- Li3P7 [R3m]: HSE computed VBM–CBM gap 2.63 eV
- Hg4O2BrF [C2, #5]: HSE computed VBM–CBM gap 1.81 eV
- WFeP [Pnma, #62]: GGA-PBE computed VBM–CBM gap 0.00 eV
- CdPd2Te3 [P-3m1, #164]: r2SCAN+rVV10 computed VBM–CBM gap 0.00 eV
- Mn3HF5 [Pmn2_1, #31]: r²SCAN computed VBM–CBM gap 3.04 eV
- Ba3Hf3O6(BO3)2 [P-62m, #189]: GGA-PBE computed VBM–CBM gap 3.86 eV
- AlSbI6 [C2/c, #15]: HSE computed VBM–CBM gap 2.69 eV
- NaAl3P2Se2 [P-4m2, #115]: an optimally tuned hybrid with spin-orbit coupling computed VBM–CBM gap 3.34 eV
- Sm2SCl4 [C2/c, #15]: HSE (remark: 4f levels left out) computed VBM–CBM gap 4.58 eV
- TlHgI3 [Pnma]: r2SCAN+rVV10 computed VBM–CBM gap 1.91 eV
- ZrIr2 [Fd-3m, #227]: r²SCAN computed VBM–CBM gap 0.00 eV; vs experiment: band gap = 0 eV (Laves, a metal, no gap)
- AgNi3O4 [Cmmm, #65]: r2SCAN+U computed VBM–CBM gap 0.00 eV
- TlCuO2 [Cmcm, #63]: HSE computed VBM–CBM gap 1.27 eV
- PdAsSe [P2_13, #198]: HSE computed VBM–CBM gap 0.00 eV
- ordered Sn0.5Ge0.5O [Pmma, #51]: DD-r2SCANH with spin-orbit coupling computed VBM–CBM gap 0.96 eV
- (SBr3)(BBr4) [Pc, #7]: HSE computed VBM–CBM gap 2.52 eV